Calculated properties

H-terminated Ge(110) (one H per surface Ge atom), etch step (*Ge)(*GeH)2GeH + H2O(g) + H2O(g) → (*Ge)(*GeH)GeH(OH) + *GeH2 + H2O(g) (H2O breaking the Ge-Ge chain bond, with a second H2O as the proton's relay), in-plane cell area of 1.36 nm²
functional: transition-state theory on r²SCAN+rVV10
remark: this method missed its lab check on barriers
log10 of the rate constant of crossing the barrier in s⁻¹ (from the adsorbed state, 25 °C): -22.3
log10 of the rate constant of crossing the barrier in s⁻¹ (from the adsorbed state, 250 °C): -9.1
log10 of the rate constant of crossing the barrier in s⁻¹ (from the adsorbed state, 600 °C): -2.3

Pca2_1 HfO₂ (001) slab in vacuum (6 cation layers), c as the polar axis, negative surface decorated with H⁺ and positive surface with OH⁻, 1 of each per 1×2 cell of area 52 Å²
functional: r²SCAN on r²SCAN+rVV10 geometries
remark: not checked against measurements; includes the effect of the field from its faces' net charge; rough, as the bare film leaves this phase
energy change from the bare film (per pair of charges put on the faces, taking up H2O, negative if favorable): 0.479 eV

the gas-phase reaction HN(CH3)2 + SiF(OSiH3)3 → HF + Si(OSiH3)3(N(CH3)2), second reactant: a molecular model of a fluoride; surface modeled: silica
functional: transition-state theory with Eckart tunneling on PBE0-D3(BJ)//ωB97X-D3(BJ)
remark: not checked against measurements
log10 of the rate constant in cm³ molecule⁻¹ s⁻¹ (100 °C, high-pressure limit): -24.3
log10 of the rate constant in cm³ molecule⁻¹ s⁻¹ (200 °C, high-pressure limit): -22.6
log10 of the rate constant in cm³ molecule⁻¹ s⁻¹ (300 °C, high-pressure limit): -21.4
log10 of the rate constant in cm³ molecule⁻¹ s⁻¹ (400 °C, high-pressure limit): -20.5

Ca2N [R-3m]
functional: RPBE + Boltzmann transport with electron-phonon scattering
remark: the same calculation in r2SCAN missed its lab check; without dispersion, so weakly bound layers or chains may lie too far apart
phonon-limited resistivity at 295 K (along a): 9.20 μΩ cm
phonon-limited resistivity at 295 K (along c): 160 μΩ cm
phonon-limited resistivity at 295 K (from the conductivity's mean over directions): 13.4 μΩ cm
electron mean free path at 295 K, as ρλ over the phonon-limited resistivity: 22.7 nm

decomposition step of surface-bound cyclic CH(CH₂CH₃)CH₂CH₂CH₂CH₂ to cyclic C(CH₂CH₃)CH₂CH₂CH₂CH₂ plus adsorbed H on Al/Co-terminated CoAl(110)
functional: harmonic transition-state theory on r²SCAN+rVV10//rev-vdW-DF2
remark: the same calculation in rev-vdW-DF2 missed its lab check on barriers; the slab's lower magnetic state isn't used
log10 of the forward rate constant in s⁻¹ (200 °C): 3.7
log10 of the forward rate constant in s⁻¹ (300 °C): 5.2
log10 of the forward rate constant in s⁻¹ (400 °C): 6.3
log10 of the backward rate constant in s⁻¹ (300 °C, per site at unit coverages): 7.2
log10 of the reaction probability per collision from the gas (300 °C): -4.5

Nb3B4 [Immm]
functional: r²SCAN+rVV10//rev-vdW-DF2
remark: not checked against measurements
harmonic free energy of formation at 200 °C: -0.842 eV/atom
harmonic free energy of formation at 300 °C: -0.838 eV/atom
harmonic free energy of formation at 400 °C: -0.834 eV/atom

S-substituted monoclinic ZrO₂(-111) (1.5 O/nm² replaced, initially bare surface), cell area 1.33 nm²
functional: r²SCAN+rVV10
highest occupied level of the slab's upper half (relative to vacuum): -7.19 eV
lowest unoccupied level of the slab's upper half (relative to vacuum): -3.28 eV

elementary step SiF₂(CH₃)₂* + * → SiF₂CH₃* + CH₃* on Ru(0001)
functional: optB88-vdW//rev-vdW-DF2
remark: the same calculation in rev-vdW-DF2 missed its lab check
activation barrier from the adsorbed reactant: 0.97 eV
energy of the transition state relative to the gas-phase reactant: 0.47 eV

amorphous ternary oxide containing indium and gallium in a mole ratio of 1 to 5, O atom (bonded to 3 Ga; 3.73 Å from the defect) at an O vacancy holding one H (charge -1; as H on metal; the missing O was bonded to 3 Ga; nearest metals Ga at 1.6 Å, In at 1.8 Å, Ga at 2.1 Å, Ga at 3.1 Å and Ga at 3.4 Å)
functional: HSE06 on r²SCAN geometries
remark: such values missed their lab check; a learned potential made the glass; metals trap two of the electrons, and in HSE06 such forms are almost never as stable as charge +1
quadrupole coupling C_Q of ¹⁷O: 6.77 MHz

gas-phase silylation TS for Si(CH₃)₄ + Si₂H₆ → CH₃Si(CH₃)₂SiH₃ + SiH₃CH₃, singlet pathway
functional: ωB97X-D3(BJ)
Si-C distance (forming bond): 2.05 Å
Si-C Mayer bond order (forming bond): 0.64

isolated neutral H–Ne atom pair, best candidate found for the electronic ground state
functional: scalar-relativistic r²SCAN
highest occupied orbital energy (2 Å apart): -7.66 eV
highest occupied orbital energy (2.2 Å apart): -7.83 eV
highest occupied orbital energy (2.4 Å apart): -7.93 eV

CH₃I adsorbate on the silicon-terminated (111) face of TiSi₂ in the C54 structure
functional: detailed balance with unit sticking on rev-vdW-DF2
remark: this method missed its lab check on binding energies
log10 of the desorption rate constant in s⁻¹ (200 °C): 9.8
log10 of the desorption rate constant in s⁻¹ (300 °C): 10.6
log10 of the desorption rate constant in s⁻¹ (400 °C): 11.2

the reaction CH2CC* → CH2C* + C* on Mo/N-terminated β-Mo2N(001)
functional: optB88-vdW//rev-vdW-DF2
remark: not checked against measurements; the program warned about an electronic state
reaction energy (each species adsorbed separately): -0.64 eV

amorphous oxide with a metal composition of In:Ga:Zn = 2:1:3, Zn atom (neighbours O at 1.89, 1.95, 2.05 and 2.13 Å; nearest metal Ga at 2.75 Å; 2.56 Å from the defect) at interstitial H (charge 0; as H on metal; nearest metals Zn at 1.8 Å, Zn at 1.9 Å, Zn at 2.6 Å, Ga at 2.6 Å and Zn at 3.0 Å)
functional: LAK on r²SCAN geometries
remark: a learned potential made the glass; the structure isn't a minimum in HSE06; this form is never the stable one in HSE06
net s spin on the atom (in its PAW sphere): -0.002 electrons
net p spin on the atom (in its PAW sphere): -0.003 electrons
net d spin on the atom (in its PAW sphere): 0.000 electrons

SiH₂N(CH₃)₂* → SiHN(CH₃)₂* + H* on Si-terminated TiSi(210) (b < c < a)
functional: optB88-vdW//rev-vdW-DF2
remark: not checked against measurements
reaction energy (each species adsorbed separately): 0.11 eV

zincite (ZnO), silver substituting for zinc paired with a hydrogen interstitial defect, defect charge 0, Cs point symmetry
functional: HSE06 at r²SCAN's lattice
bond length H-O (at the defect): 0.972 Å

EtCp/Mo(110), A = 1.75 nm²
functional: r²SCAN+rVV10//rev-vdW-DF2
remark: not checked against measurements
mean formation energy per adsorbate (0.6 per nm², against CH4(g) and H2(g)): 5.13 eV
mean formation energy per adsorbate (1.1 per nm², against CH4(g) and H2(g)): 5.12 eV
mean formation energy per adsorbate (1.7 per nm², against CH4(g) and H2(g)): 5.19 eV
mean formation energy per adsorbate (2.3 per nm², against CH4(g) and H2(g)): 5.26 eV
mean formation energy per adsorbate (2.9 per nm², against CH4(g) and H2(g)): 5.44 eV
mean formation energy per adsorbate (3.4 per nm², against CH4(g) and H2(g)): 5.86 eV

vacancy-compensated La-doped Pca2₁ HfO₂, La on 12.5% of cation sites and vacancies on 3.12% of O sites, (111) film, 0% epitaxial strain, one Hf₂₈La₄O₆₂ SQS supercell
functional: LDA
remark: not checked against measurements; the polar phase is strongly distorted
mean static permittivity (at fixed strain): 24.0
static permittivity normal to the film (at fixed strain): 22.8
mean optical permittivity: 5.09
static permittivity along the long axis a (at fixed strain): 22.0
static permittivity along b (at fixed strain): 24.8
static permittivity along the polar axis c (at fixed strain): 25.4

Sb_Ge in free-standing puckered monolayer GeS
functional: HSE06
remark: such sites, shapes and spins missed their lab check
net spin moment (charge -1): 0.0 μB
distance from the Sb atom to its nearest neighbour, S (charge -1): 2.48 Å
Bader charge of the Sb atom (charge -1): 0.69 e
net spin moment (charge -2): 1 μB
distance from the Sb atom to its nearest neighbour, S (charge -2): 2.50 Å
Bader charge of the Sb atom (charge -2): 0.35 e

second transition state in the aqueous cleavage of the Si-O bond of SiF-O at a corner of the cage Si4O6, whose other corners bear H (a cluster model of SiO2) by HF with H3O⁺, 3 further explicit waters, etchant at 1 mol/L, its parts already together, associative path; at this point: Si-O breaks and H transfer
functional: ωB97M-V/SMD//B3LYP-D4
Si-O Wiberg bond order (bond to the leaving group): 0.37
intrinsic atomic orbital charge on the central Si: 1.98 e
intrinsic atomic orbital charge on the leaving O: -0.93 e

methylated a-SiO₂ (SiOCH model) with 2.8 Si-CH₃ and 1.4 OH per nm², reaction OH* + HexSH → C6H13S* + H2O (HexSH = hexanethiol), supercell area of 1.45 nm²
functional: r²SCAN+rVV10
remark: one patch of a glass that a learned potential made; the slab may have a lower form
length of the new Si-S bond in the product: 2.11 Å

O-site vacancy in 1:2 In:Ga amorphous oxide (cation atomic ratio), averaged over sites
functional: DD-PBE0
remark: a learned potential made the glass; may be too deep; leaves out levels buried in the valence band, so may be too shallow; some of its traps are shallow in r2SCAN, and may ionise in a larger cell
filled Kohn-Sham defect level relative to the conduction band minimum (charge 0): -2.67 eV

anatase TiO₂, iron substituting for titanium, most stable geometry for each charge state
functional: DD-r²SCAN
remark: the supercell may bias an open shell's anisotropy; not checked against measurements
lowest principal value of the elastic dipole (positive if it expands the crystal) (charge 0): -3.3 eV
middle principal value of the elastic dipole (positive if it expands the crystal) (charge 0): 0.6 eV
highest principal value of the elastic dipole (positive if it expands the crystal) (charge 0): 0.6 eV

isolated neutral Li–Ga atom pair, vs. Ecm, classical scattering on the repulsive part of V(r), lowest state found
functional: scalar-relativistic MP2
remark: not checked against measurements
momentum-transfer cross section (at 100 eV): 1.63 Å²
momentum-transfer cross section (at 300 eV): 0.823 Å²
momentum-transfer cross section (at 1000 eV): 0.324 Å²
momentum-transfer cross section (at 3000 eV): 0.124 Å²